DFT-PBE run on 9R-ZnS in R3m, neutral Zn vacancy (site 1 of 3), 24-atom cell finished: average outward displacement of the defect's nearest neighbors = -0.001 Å, maximum host-atom displacement Δr_max = 0.046 Å
DFT-r2SCAN run on W3Mo5N8 in Cm, No. 8, neutral vacancy on the nitrogen sublattice (VN) (site 6 of 6), simulation box of 32 atoms finished: average outward displacement of the defect's nearest neighbors = 0.021 Å, maximum host-atom displacement Δr_max = 0.162 Å
rVV10 run on SnGe3TeSe3 in Pm, neutral Ge vacancy (next to 2 Se and 1 Te), 32-atom cell finished: average outward displacement of the defect's nearest neighbors = 0.076 Å, maximum host-atom displacement Δr_max = 0.308 Å
DFT-PBEsol run on cooperite (platinum(II) sulfide), neutral sulfur-on-platinum antisite defect (SPt), -0.75% biaxial strain in the (001) plane, 32-atom supercell finished: average outward displacement of the defect's nearest neighbors = 0.035 Å, maximum host-atom displacement Δr_max = 0.051 Å
DFT-PBE run on SnGeSi4 in Imm2, neutral Sn-on-Ge antisite, 30-atom cell finished: average outward displacement of the defect's nearest neighbors = 0.140 Å, maximum host-atom displacement Δr_max = 0.157 Å
DFT (LDA) run on InAl2AsSb2 in I-4m2, neutral As vacancy, 30-atom cell finished: average outward displacement of the defect's nearest neighbors = -0.332 Å, maximum host-atom displacement Δr_max = 0.550 Å
DFT-PBE run on In2GaAlO6 in R3, No. 146, neutral gallium-on-aluminum antisite defect (GaAl), simulation box of 40 atoms finished: average outward displacement of the defect's nearest neighbors = 0.057 Å, maximum host-atom displacement Δr_max = 0.069 Å
DFT-PBE run on δ-molybdenum mononitride in P63mc, No. 186, neutral vacancy on the nitrogen sublattice (VN) (site 2 of 2), simulation box of 32 atoms finished: average outward displacement of the defect's nearest neighbors = 0.025 Å, maximum host-atom displacement Δr_max = 0.092 Å
DFT-PBE run on Ge5Si11 in Pm, No. 6, neutral silicon-on-germanium antisite defect (SiGe) (site 2 of 5), simulation box of 32 atoms finished: average outward displacement of the defect's nearest neighbors = -0.038 Å, maximum host-atom displacement Δr_max = 0.047 Å
PBE+D3(BJ) run on SnW2MoS8 in P3m1, No. 156, neutral vacancy on the sulfur sublattice (VS) (site 6 of 8), simulation box of 36 atoms finished: average outward displacement of the defect's nearest neighbors = 0.027 Å, maximum host-atom displacement Δr_max = 0.112 Å
DFT-PBE run on Zr2Ga in I4/mcm, No. 140, neutral vacancy on the zirconium sublattice (VZr), simulation box of 24 atoms finished: average outward displacement of the defect's nearest neighbors = -0.044 Å, maximum host-atom displacement Δr_max = 0.906 Å
DFT-r2SCAN run on Ga2PAs in Pm, No. 6, neutral vacancy on the phosphorus sublattice (VP) (site 2 of 3), simulation box of 24 atoms finished: average outward displacement of the defect's nearest neighbors = -0.079 Å, maximum host-atom displacement Δr_max = 0.317 Å
r2SCAN+D3(BJ) run on HfSSe in Cm, No. 8, neutral vacancy on the hafnium sublattice (VHf) (next to 3 S and 3 Se), simulation box of 27 atoms finished: average outward displacement of the defect's nearest neighbors = -0.266 Å, maximum host-atom displacement Δr_max = 1.977 Å
DFT-PBEsol run on rock-salt TiN in Fm-3m, neutral N vacancy, 32-atom cell finished: average outward displacement of the defect's nearest neighbors = 0.089 Å, maximum host-atom displacement Δr_max = 0.089 Å
rVV10 run on Ga4TeSe3 in P3m1, No. 156, neutral vacancy on the gallium sublattice (VGa) (site 4 of 4), simulation box of 32 atoms finished: average outward displacement of the defect's nearest neighbors = -0.269 Å, maximum host-atom displacement Δr_max = 1.268 Å
DFT (LDA) run on Sn2GeSiO8 in C2/m, No. 12, neutral vacancy on the oxygen sublattice (VO) (next to 1 Ge and 2 Sn), simulation box of 36 atoms finished: average outward displacement of the defect's nearest neighbors = -0.069 Å, maximum host-atom displacement Δr_max = 0.270 Å
DFT-r2SCAN run on hexagonal WSi2 in P6222, neutral W vacancy, 27-atom cell finished: average outward displacement of the defect's nearest neighbors = -0.056 Å, maximum host-atom displacement Δr_max = 0.119 Å
DFT-PBE run on CuAu-ordered AlGaAs2 in P-4m2, neutral Al-on-Ga antisite, 64-atom cell finished: average outward displacement of the defect's nearest neighbors = -0.008 Å, maximum host-atom displacement Δr_max = 0.008 Å
DFT-PBE run on SnSiO4 in P21, No. 4, neutral tin-on-silicon antisite defect (SnSi), simulation box of 24 atoms finished: average outward displacement of the defect's nearest neighbors = 0.316 Å, maximum host-atom displacement Δr_max = 0.358 Å
DFT-PBEsol run on Sn3GeO8 in Cmmm, neutral Sn vacancy (site 1 of 2), 24-atom cell finished: average outward displacement of the defect's nearest neighbors = 0.099 Å, maximum host-atom displacement Δr_max = 0.158 Å
DFT-PBEsol run on orthorhombic platinum silicide in Pnma, No. 62, neutral vacancy on the platinum sublattice (VPt), simulation box of 32 atoms finished: average outward displacement of the defect's nearest neighbors = -0.104 Å, maximum host-atom displacement Δr_max = 0.236 Å
DFT-PBE run on B1 zirconium carbide, neutral vacancy on the zirconium sublattice (VZr), simulation box of 32 atoms finished: average outward displacement of the defect's nearest neighbors = 0.105 Å, maximum host-atom displacement Δr_max = 0.105 Å
DFT-PBEsol run on calcite-type iron borate, neutral boron-on-iron antisite defect (BFe), simulation box of 40 atoms finished: average outward displacement of the defect's nearest neighbors = -0.072 Å, maximum host-atom displacement Δr_max = 0.334 Å
PBE+D3(BJ) run on WMoSe4 in P-6m2, neutral Se vacancy (next to 3 Mo), 24-atom cell finished: average outward displacement of the defect's nearest neighbors = -0.046 Å, maximum host-atom displacement Δr_max = 0.055 Å
DFT-PBE run on GaN (gallium nitride) in P63mc, No. 186, neutral vacancy on the gallium sublattice (VGa), +4.5% biaxial strain in the (0001) plane, 36-atom supercell finished: average outward displacement of the defect's nearest neighbors = 0.280 Å, maximum host-atom displacement Δr_max = 0.306 Å
DFT-r2SCAN run on AlIn5P2As3Sb in P1, No. 1, neutral vacancy on the phosphorus sublattice (VP) (next to 1 Al and 3 In), simulation box of 36 atoms finished: average outward displacement of the defect's nearest neighbors = -0.130 Å, maximum host-atom displacement Δr_max = 0.489 Å
DFT-r2SCAN run on Ti4PdPt3Ge4 in P-43m, neutral Pt vacancy, 24-atom cell finished: average outward displacement of the defect's nearest neighbors = -0.141 Å, maximum host-atom displacement Δr_max = 0.214 Å
DFT-PBEsol run on LiCuGa2S4 in I-42m, No. 121, neutral copper-on-lithium antisite defect (CuLi), simulation box of 32 atoms finished: average outward displacement of the defect's nearest neighbors = -0.076 Å, maximum host-atom displacement Δr_max = 0.079 Å
PBE+D3(BJ) run on Sn2S3Te in P3m1, No. 156, neutral vacancy on the sulfur sublattice (VS) (site 1 of 3), simulation box of 24 atoms finished: average outward displacement of the defect's nearest neighbors = 0.017 Å, maximum host-atom displacement Δr_max = 0.625 Å
DFT-PBEsol run on MgAl2S2Se2 in I41md, No. 109, neutral vacancy on the aluminum sublattice (VAl), simulation box of 28 atoms finished: average outward displacement of the defect's nearest neighbors = 0.105 Å, maximum host-atom displacement Δr_max = 0.308 Å
DFT-PBEsol run on Zr4Al2CO in P-3m1, neutral C vacancy, 32-atom cell finished: average outward displacement of the defect's nearest neighbors = 0.062 Å, maximum host-atom displacement Δr_max = 0.062 Å
DFT-PBE run on In3AsSb2 in Cm, neutral Sb-on-As antisite, 30-atom cell finished: average outward displacement of the defect's nearest neighbors = 0.139 Å, maximum host-atom displacement Δr_max = 0.146 Å